SevenNet-l3i5 (machine-learned potential) gives Ba$_2$SbBr (R$\bar{3}$m) an elastic tensor component C$_{44}$ of 16.49 GPa, a polycrystalline Poisson's ratio ν (Hill average) of 0.350, a longitudinal wave velocity of the polycrystalline aggregate of 2.929 km s⁻¹, a polycrystalline shear wave velocity of 1.408 km s⁻¹ and a Debye temperature (elastic) of 136.4 K.
SevenNet-0 (machine-learned potential) predicts that Pd2SSe (P-4m2) has an elastic tensor component C$_{44}$ of 9.19 GPa, a polycrystalline Poisson's ratio ν (Hill average) of 0.435, a longitudinal wave velocity of the polycrystalline aggregate of 3.974 km s⁻¹, a polycrystalline shear wave velocity of 1.352 km s⁻¹ and a Debye temperature (elastic) of 165.7 K.
PET-OMat-S (machine-learned potential) predicts that CoPtIr$_2$Si$_5$ (P3m1) has an elastic tensor component C$_{44}$ of 27.49 GPa, a polycrystalline Poisson's ratio ν (Hill average) of 0.430, a longitudinal wave velocity of the polycrystalline aggregate of 4.541 km s⁻¹, a polycrystalline shear wave velocity of 1.595 km s⁻¹ and a Debye temperature (elastic) of 218.2 K.
GGA-PBEsol predicts that CsUF$_6$ (R$\bar{3}$) has an elastic tensor component C$_{44}$ of 3.07 GPa, a highest spin moment of any atom of 1.068 Bohr magnetons, a polycrystalline Poisson's ratio ν (Hill average) of 0.257, a longitudinal wave velocity of the polycrystalline aggregate of 1.910 km s⁻¹, a polycrystalline shear wave velocity of 1.093 km s⁻¹ and a Debye temperature (elastic) of 134.6 K.
GGA-PBEsol predicts that LiBiO$_2$ (P6$_3$/mmc) has an elastic tensor component C$_{44}$ of -2.44 GPa and a median energy of optical excitations of 5.060 eV.
PET-OMat-S (machine-learned potential) predicts that Ti3Co4Cu (R-3m) has an elastic tensor component C$_{44}$ of 36.97 GPa, a polycrystalline Poisson's ratio ν (Hill average) of 0.381, a longitudinal wave velocity of the polycrystalline aggregate of 5.574 km s⁻¹, a polycrystalline shear wave velocity of 2.448 km s⁻¹ and a Debye temperature (elastic) of 354.8 K.
PET-OMat-S (machine-learned potential) predicts that LiAg2NbSe4 (P-42m) has an elastic tensor component C$_{44}$ of 4.91 GPa and a polycrystalline Poisson's ratio ν (Hill average) of 0.257.
MACE-MPA-0 (machine-learned potential) gives Co$_3$Fe$_2$Pt (P3m1) an elastic tensor component C$_{44}$ of 49.02 GPa, a polycrystalline Poisson's ratio ν (Hill average) of 0.339, a longitudinal wave velocity of the polycrystalline aggregate of 5.079 km s⁻¹, a polycrystalline shear wave velocity of 2.505 km s⁻¹ and a Debye temperature (elastic) of 360.6 K.
optB88-vdW gives CdPbAs2 (I-42d) an elastic tensor component C$_{44}$ of 23.17 GPa, a polycrystalline Poisson's ratio ν (Hill average) of 0.321, a longitudinal wave velocity of the polycrystalline aggregate of 3.207 km s⁻¹, a polycrystalline shear wave velocity of 1.647 km s⁻¹ and a Debye temperature (elastic) of 173.9 K.
MACE-MPA-0 (machine-learned potential) gives SnGe3Si6 (R3m) an elastic tensor component C$_{44}$ of 32.96 GPa, a polycrystalline Poisson's ratio ν (Hill average) of 0.280, a Vickers hardness (empirical model) of 5.773 GPa, a longitudinal wave velocity of the polycrystalline aggregate of 5.808 km s⁻¹, a polycrystalline shear wave velocity of 3.212 km s⁻¹ and a Debye temperature (elastic) of 376.7 K.
BEEF-vdW predicts that ZrSnS$_2$Te$_2$ (P$\bar{3}$m1) has an elastic tensor component C$_{44}$ of 1.75 GPa and a polycrystalline Poisson's ratio ν (Hill average) of 0.286.
MACE-MPA-0 (machine-learned potential) predicts that Ca$_3$LaPd$_4$ (P4/mmm) has an elastic tensor component C$_{44}$ of 20.35 GPa, a polycrystalline Poisson's ratio ν (Hill average) of 0.330, a longitudinal wave velocity of the polycrystalline aggregate of 3.672 km s⁻¹, a polycrystalline shear wave velocity of 1.849 km s⁻¹ and a Debye temperature (elastic) of 217.6 K.